gas-phase dissociative electron attachment e⁻ + SiH2(NHtBu) → SiH2⁻ + NHtBu / CCSD(T)//ωB97X-D3(BJ) (remark: not checked against measurements) / thermochemical onset at 0 K 2.14 eV
ion-pair production in the gas phase (e + In(NH2)2 → In(NH2)⁺ + NH2⁻ + e) / ωB97M-V//ωB97X-D3(BJ) (remark: not checked against measurements) / thermochemical onset at 0 K 8.44 eV
LuF + O⁺ + 2e⁻ channel in the electron ionization of gas-phase LuOF / B2GP-PLYP-D3(BJ)//ωB97X-D3(BJ) (remark: not checked against measurements) / thermochemical onset at 0 K 18.71 eV
dissociative electron capture by gaseous HfH2F to give HfHF + H⁻ / CCSD(T)//ωB97X-D3(BJ) (remark: not checked against measurements; a structure keeps a stray imaginary mode) / thermochemical onset at 0 K 2.40 eV
the gas-phase dissociative ionization e⁻ + TiOF2 → TiF2⁺ + O + 2 e⁻ / CCSD(T)//ωB97X-D3(BJ) (remark: not checked against measurements; some of this molecule's thresholds have a large triples correction) / thermochemical onset at 0 K 14.88 eV
e + YCl2 → Cl + YCl+ + 2e (dissociative ionization, gas phase) / PBE0-D3(BJ)//ωB97X-D3(BJ) (remark: not checked against measurements) / thermochemical onset at 0 K 11.47 eV
gas-phase dissociative ionization e⁻ + InEt(hmds) → InEt⁺ + hmds + 2 e⁻, hmds: bis(trimethylsilyl)amido / PBE0-D3(BJ)//ωB97X-D3(BJ) (remark: not checked against measurements) / thermochemical onset at 0 K 8.90 eV
the gas-phase ion-pair formation e⁻ + TaFCl2 → TaCl2⁺ + F⁻ + e⁻ / PBE0-D3(BJ)//ωB97X-D3(BJ) (remark: not checked against measurements; a ground state's spin is unsure) / thermochemical onset at 0 K 10.78 eV
the gas-phase dissociative electron attachment e⁻ + Ru(CO)3(N2) → Ru(CO)3⁻ + N2 / B2GP-PLYP-D3(BJ)//ωB97X-D3(BJ) (remark: not checked against measurements) / thermochemical onset at 0 K -1.02 eV
the gas-phase ion-pair formation e⁻ + TaCl4I → TaCl3I⁺ + Cl⁻ + e⁻ / CCSD(T)//ωB97X-D3(BJ) (remark: not checked against measurements) / thermochemical onset at 0 K 6.99 eV
gas-phase dissociative ionization e⁻ + MoCpF → MoF + Cp⁺ + 2 e⁻ / PBE0-D3(BJ)//ωB97X-D3(BJ) (remark: not checked against measurements) / thermochemical onset at 0 K 12.16 eV
gas-phase CO⁺ formation via e⁻ + MoCl2(CO) → MoCl2 + CO⁺ + 2e⁻ / r2SCAN-D4//ωB97X-D3(BJ) (remark: not checked against measurements; a ground state's spin is unsure) / thermochemical onset at 0 K 15.14 eV
fragmentation of an isolated SnF(OH)2 molecule into SnF(OH)⁻ and OH upon electron attachment / r2SCAN-D4//ωB97X-D3(BJ) (remark: not checked against measurements) / thermochemical onset at 0 K 0.93 eV
gas-phase dissociative electron attachment e⁻ + SnCl3(OtBu) → SnCl3⁻ + OtBu / r2SCAN-D4//ωB97X-D3(BJ) (remark: not checked against measurements) / thermochemical onset at 0 K -1.03 eV
the gas-phase ion-pair formation e⁻ + IrOCl → IrCl⁺ + O⁻ + e⁻ / B2GP-PLYP-D3(BJ)//ωB97X-D3(BJ) (remark: not checked against measurements) / thermochemical onset at 0 K 13.31 eV
gas-phase dipolar dissociation e⁻ + Si2H4 → SiH2⁺ + SiH2⁻ + e⁻, parent molecule: disilene / ωB97M-V//ωB97X-D3(BJ) (remark: not checked against measurements) / thermochemical onset at 0 K 10.40 eV